Calculated properties

With HSE06-D3(BJ)//r2SCAN+rVV10, we obtain for the etch step (*O)3Si(OH) + HF(g) → (*O)2SiF(OH) + *OH (HF breaking the Si-O back bond, with a neighbouring group of the surface as the proton's relay) on amorphous SiO2 with 1.4 free OH per nm² (at the Si that starts bonded to O at 1.62, O at 1.63, O at 1.65 and O at 1.66 Å, whose 1.63 Å bond breaks, 1.45 nm² cell) (remark: r2SCAN+rVV10 missed its lab check on barriers; one patch of a glass that a learned potential made; one site of one small amorphous model; other bonds change too; the surface is metastable, as it has a lower form) an activation energy from the adsorbed state of 1.43 eV, a barrier height relative to the separated reactants of 1.07 eV and an E_a,rev of 2.42 eV. With r2SCAN+rVV10, we obtain for the reaction SiH3Cl(g) → SiH2Cl* + H* (dissociative adsorption) at two bonded surface atoms (bare Si and bare Si) on otherwise H-covered Si(110) (1.25 nm² cell) (remark: this method missed its lab check on barriers) an activation energy from the adsorbed state of 0.16 eV, a transition state energy with respect to the isolated reactants of -0.29 eV, an E_a,rev of 2.13 eV and an overall energy barrier (largest rise from any state to a later one) of 0.16 eV. With RPBE//r2SCAN+rVV10, we obtain for the ligand transfer F* + Al(CH3)3 → CH3* + AlF(CH3)2, which hands CH3 to the added Hf atom (originally bonded to 6 F) on HfF₄(100) with a single HfF₄ unit added (1.52 nm² supercell) (remark: r2SCAN+rVV10 missed its lab check on barriers; a lower path may exist) an activation energy from the adsorbed state of 0.56 eV, a TS energy relative to separated reactants of 0.14 eV, a reverse barrier from the adsorbed products of 1.11 eV and an effective activation energy E_a,eff (largest uphill climb from any state to a later one, desorption included) of 1.27 eV. With optB88-vdW//r2SCAN+rVV10, we obtain for the reaction NH2* + BuCCH → C6H9* + NH3 (BuCCH = 1-hexyne) on amorphous Si₃N₄ with surface densities of 4.3 NH₂ and 4.3 NH per nm² (surface cell area 1.16 nm²) (remark: r2SCAN+rVV10 missed its lab check on barriers; its edge-sharing tetrahedra may be unusually reactive; one patch of a glass that a learned potential made; the slab has a lower form) an activation barrier from the adsorbed state of 1.90 eV and a TS energy relative to separated reactants of 1.03 eV. With rev-vdW-DF2//r2SCAN+rVV10, we obtain for the reaction O-H* + SiMe3(NMe2) → O-SiMe3* + HNMe2 (first ligand exchange) on hydroxylated monoclinic ZrO2(-111), with 2.3 terminal OH, 2.3 bridging OH and 2.3 H2O per nm² (cell area 1.33 nm²) (remark: r2SCAN+rVV10 missed its lab check on barriers) an activation energy from the adsorbed state of 0.52 eV, an E_TS relative to the separated reactants of -0.18 eV, a reverse barrier from the adsorbed products of 0.95 eV and a maximum rise in energy from any state to a later one on the full reaction and desorption profile of 0.53 eV. With HSE06-D3(BJ)//r2SCAN+rVV10, we obtain for the reaction C6H6N* + H2 → aniline + H* at a full inhibitor layer of aniline (bound by aniline + OH* → C6H6N* + H2O; 3.9 per nm²) on amorphous Ta2O5 with 4.7 OH per nm² (1.27 nm² cell) (remark: r2SCAN+rVV10 missed its lab check on layers' densities and losses; one patch of a glass that a learned potential made; the slab has a lower form) an activation barrier from the adsorbed state of 1.30 eV, a TS energy relative to separated reactants of 1.22 eV, a ΔE_rxn (separated reactants → adsorbed products) of 0.70 eV, an overall reaction energy, separated reactants to separated products of 1.57 eV and an E_des of the gaseous product of 0.87 eV. Calculations on the etch step (*Ge)2GeBr2 + HF(g) → (*Ge)GeBr2F + *GeH (HF breaking the Ge-Ge back bond; once the site has reacted with 1 Br2) on germanium (100) surface in the 2×1 reconstruction with one bromine atom at each end of every dimer (cell area 1.28 nm²) with RPBE//r2SCAN+rVV10 (remark: r2SCAN+rVV10 missed its lab check on barriers; a barrierless path may exist; a higher saddle may lie on the way; includes the strain of a crowded layer; other bonds change too; the saddle covers only a later part of the step) yield an activation energy from the adsorbed state of -0.20 eV, a barrier height relative to the separated reactants of 0.16 eV and an overall energy barrier (largest rise from any state to a later one) of 0.36 eV. Calculations on the reaction Si2H6(g) → SiH3* + SiH3* (dissociative adsorption) at two bonded surface atoms (bare Ge and bare Ge) on otherwise H-covered Si(110) (1.25 nm² cell) with HSE06-D3(BJ)//r2SCAN+rVV10 with a ωB97M-V cluster correction (remark: r2SCAN+rVV10 missed its lab check on barriers) yield an activation energy from the adsorbed state of 0.90 eV, a transition state energy with respect to the isolated reactants of 0.39 eV, an E_a,rev of 2.66 eV and an overall energy barrier (largest rise from any state to a later one) of 0.90 eV. Calculations on the etch step HBr(g) → Br (on 1 Zn) + H (on 1 O) (HBr splitting its H-Br bond, starting over Zn and O) on adsorbate-free wurtzite-type ZnO(101̄0) (cell area 1.34 nm²) with r2SCAN+rVV10 (remark: not checked against measurements; no saddle was found) yield an energy barrier measured from the path's initial state of 0.00 eV. Calculations on the reaction BuCCH → C6H9* + H* (by C-H scission, on the surface's metal atoms; BuCCH = 1-hexyne) on bare TiN(100) slab (surface cell area 1.16 nm²) with rev-vdW-DF2//r2SCAN+rVV10 (remark: r2SCAN+rVV10 missed its lab check on barriers) yield an activation barrier from the adsorbed state of 1.08 eV and a TS energy relative to separated reactants of 0.30 eV. With RPBE//r2SCAN+rVV10, we obtain for the etch step *Al + *NH + HCl(g) + H2O(g) → *Al-Cl + *NH-H + H2O(g) (HCl splitting its H-Cl bond over Al and NH, with H2O as the proton's relay) on AlN(101̄0) surface with one terminal Al-F bond per top-layer Al and one terminal N-H bond per top-layer N (cell area 0.93 nm²) (remark: not checked against measurements) an activation energy from the adsorbed state of 2.60 eV, a barrier height relative to the separated reactants of 2.39 eV and a reverse barrier from the adsorbed products of 0.27 eV. With HSE06-D3(BJ)//r2SCAN+rVV10, we obtain for the reaction C2F3O2* + H* → CF3COOH at a full inhibitor layer of CF3COOH (bound by CF3COOH + OH* → C2O2F3* + H2O; 3.6 per nm²) on amorphous Al₂O₃ surface bearing 7.2 OH groups per nm² (surface cell area 1.11 nm²) (remark: r2SCAN+rVV10 missed its lab check on layers' densities and losses; one patch of a glass that a learned potential made; the slab has a lower form) a reaction barrier of 0.93 eV, a reaction energy to the adsorbed products of 0.83 eV, a ΔE_rxn to the separated products of 1.60 eV and an E_des of the gaseous product of 0.77 eV.